Simulation summary

At the PBEsol level, an Al_Ni center in CaF2-type nickel disilicide (remark: not checked against measurements) shows a change in formation energy at a hydrostatic volume change of -1.5% of 190 meV, a change in formation energy at a hydrostatic volume change of +1.5% of -187 meV, a change in formation energy at -2% biaxial strain in the (001) plane of 259 meV, a change in formation energy at +2% biaxial strain in the (001) plane of 16 meV, a change in formation energy at -1% strain under uniaxial stress along [100] of 38 meV and a change in formation energy at +1% strain under uniaxial stress along [100] of -6 meV. At the scalar-relativistic LDA level, a two-atom system of uncharged Al and Si in free space (most stable electronic state found within the spin-unrestricted approach) (remark: unlike r2SCAN's) shows a net number of unpaired spins (0.15 Å apart) of 3. At the r2SCAN+rVV10 level, one Cl2 molecule in organosilicate glass (SiCOH) with two methyl groups to three Si (modelled as Si27C18O45H54) (at one cell's bottleneck, centred 1.81 Å from the nearest atom of the undisturbed glass, closest contact Cl to H 2.61 Å, at the transition state) (remark: the glass is a bond-switching model; for the intact gas, which may also react with the glass; a lower path may be missing; the top is approximate, as no saddle converged) shows a harmonic wavenumber of the guest with the glass held still (highest mode) of 560 cm-1, a harmonic wavenumber of the guest with the glass held still (2nd highest mode) of 140 cm-1, a harmonic wavenumber of the guest with the glass held still (3rd highest mode) of 130 cm-1, a harmonic wavenumber of the guest with the glass held still (4th highest mode) of 100 cm-1 and a harmonic wavenumber of the guest with the glass held still (5th highest mode) of 50 cm-1. At the PBEsol ΔSCF on r2SCAN+rVV10 geometries level, a surface O atom (bonded to Si, and to Hf of the adsorbate; 0.5 Å below the adsorbate-free surface's top heavy atom; one of 2 alike) beside the adsorbed product of the step O-H* + O-HfBr3* → (O)2HfBr2* + HBr (earlier: HfBr4 binds at O-H and loses Br as HBr) on a-SiO2 with OH coverage of 4.1 nm⁻² (coverage = 0.69/nm2) (remark: its lab check passed, but had no case like this; one small patch, and a learned potential made the glass; the surface is metastable, as it has a lower form; the product may have lower forms) shows a core-level O 1s binding energy (from the vacuum level of the adsorbate-free surface, calibrated to one measured line) of 537.56 eV and a core-level O 1s binding-energy shift (relative to the substrate's own line) of -0.60 eV. According to ωB97M-V//ωB97X-D3(BJ), the gas-phase reaction Si(CH3)3(OCH3) + cyclo[OSiH2OSiH2OSiH2] → Si(CH3)3(OSiH2OSiH2OSiH2OCH3) (second reactant: a molecular model of a siloxane ring of three Si; surface modeled: silica) has a Eckart tunneling factor at the highest transition state (100 °C) of 1, a Eckart tunneling factor at the highest transition state (200 °C) of 1, a Eckart tunneling factor at the highest transition state (300 °C) of 1 and a Eckart tunneling factor at the highest transition state (400 °C) of 1. At the r2SCAN+rVV10 level, the reaction Al(CH3)3(g) + NH2* → NH(Al(CH3)2)* + CH4(g) (exchange with a surface group; the two bonds swap partners) at a surface Ga atom on otherwise clean GaN(10-10) surface (H adsorbed on a neighbouring N atom, 1.32 nm² slab cell) (remark: not checked against measurements) shows an adsorption energy before reaction (negative if bound) of -2.34 eV, a reaction energy (from the separated reactants to the separated products) of -1.90 eV, a reaction energy (from the separated reactants to the adsorbed products, before desorption) of -2.00 eV and a desorption energy of the gaseous product of 0.10 eV. According to scalar-relativistic PBE0, an isolated pair of neutral Ar and Se atoms (lowest electronic state found, classical scattering by the repulsive part of the potential, by centre-of-mass energy) (remark: not checked against measurements) has a momentum-transfer cross section (at 100 eV) of 3.91 Å², a momentum-transfer cross section (at 300 eV) of 2.30 Å², a momentum-transfer cross section (at 1000 eV) of 1.11 Å² and a momentum-transfer cross section (at 3000 eV) of 0.539 Å². According to transition-state theory on rev-vdW-DF2//r2SCAN+rVV10, the reaction N-H* + Hf(NMe2)4 → N-Hf(NMe2)3* + HNMe2 (Hf(NMe2)4 = tetrakis(dimethylamido)hafnium) at a full inhibitor layer of HCOOH (bound by HCOOH + NH2* → CHO2* + NH3; 4.3 per nm²), less one molecule per cell, on amorphous Si3N4 surface with 4.3 NH2 nm⁻² and 4.3 NH nm⁻² (10 Pa gas pressure, 1.16 nm² cell) (remark: not checked against measurements; an unconfirmed saddle; its edge-sharing tetrahedra may be unusually reactive; one patch of a glass that a learned potential made; other bonds change too; the separated products may be too high; the slab has a lower form; with estimated vibrations) has a log10 of the net rate per site in s⁻¹, ignoring competing reactions (150 °C) of -4.2, a log10 of the net rate per site in s⁻¹, ignoring competing reactions (250 °C) of -4.5 and a log10 of the net rate per site in s⁻¹, ignoring competing reactions (350 °C) of -4.7. At the B3LYP-D4/C-PCM level, the 1st TS of Al-N scission in AlN wet etching (etchant HF, water solvent, cluster model Al(OH)2(H2O)-NHAl(OH)2(H2O)) (3 further explicit waters, etchant at 1 mol/L, a path on which the metal first binds the new group; at this point: Al-F forms and H transfer) shows a Al-N distance (bond to the leaving group) of 1.909 Å, a magnitude of the imaginary frequency of 81 cm-1, a Al-F distance (forming bond) of 2.798 Å and an angle between the forming bond and the bond to the leaving group of 76 degrees. According to HISS, a Ga dangling bond (backed by three N) with added Cl near the interface of SiO2 on the polar faces of GaN (0.7 Å inside GaN from interface 1, SiO2/GaN on the (0001) Ga face) (remark: one site in one model; the site was built around H, so may be tight; a lower structure may be missing; the passivant doesn't stay bonded at the defect; the defect moves or rebonds away from this site; not checked against measurements) has a binding energy (positive if bound) relative to a free Cl atom (Fermi level at the VBM of GaN) of 1.29 eV. At the r2SCAN+rVV10 level, HfO2:(Y,Nb) in the polar Pca2₁ phase, on 6.25% and 6.25% of cation sites respectively ((001)-oriented film, ε = +2% (biaxial), one Hf28Y2Nb2O64 special quasirandom structure, monodomain, x1 along the long cell axis, x3 along P referenced to fluorite) (remark: not checked against measurements) shows an elastic constant C11 of 241 GPa, an elastic constant C22 of 371 GPa, an elastic constant C33 of 357 GPa, an elastic constant C23 of 107 GPa, an elastic constant C13 of 64 GPa and an elastic constant C12 of 70 GPa. According to PBEsol ΔSCF on r2SCAN+rVV10 geometries, an O atom (bonded to H and C, and to Hf of the surface) of intact adsorbed HCOOH on clean m-HfO2(-111) (coverage = 0.76/nm2) (remark: not checked against measurements; at best metastable, as a reacted form is lower) has a core-level O 1s binding-energy shift (relative to O bonded to H and C in gaseous HCOOH) of -2.50 eV. At the HSE06+rVV10 on r2SCAN+rVV10 geometries level, Nb/1H-MoS2 free-standing monolayer with two adjacent top-face S monovacancies (one Nb atom) (remark: not checked against measurements; from below, a trap on the path costs more to leave) shows a barrier to pass through the sheet from where it lands (from above) of 3.63 eV and a barrier to pass through the sheet from where it lands (from below) of 0.74 eV. According to DD-PBE0 on HSE06 geometries, Ni on In's site in bixbyite In2O3 (space group Ia-3) (charge 0, spin 1/2, on the In site with 6 O at a mean 2.18 Å, about Ci symmetry, nucleus: In with 6 O at 2.11 to 2.25 Å, 3.79 Å from the atom with the most spin, mean of 2 alike) has a quadrupole coupling eQVzz/h of ¹¹⁵In of -138 MHz and a net spin on the atom (in its Voronoi cell) of 0.001 electrons. According to PBEsol + Boltzmann transport with electron-phonon scattering, SrHg (space group Pm-3m) (remark: the same calculation in r2SCAN missed its lab check) has a phonon-limited resistivity at 295 K of 18.0 μΩ cm and an electron mean free path at 295 K, as ρλ over the phonon-limited resistivity of 8.01 nm. At the PBE0-D3(BJ)//ωB97X-D3(BJ) level, the gas-phase dissociative electron attachment e⁻ + SiH3(NMe2) → SiH3⁻ + NMe2 (remark: not checked against measurements) shows a thermochemical threshold energy at 0 K of 2.28 eV.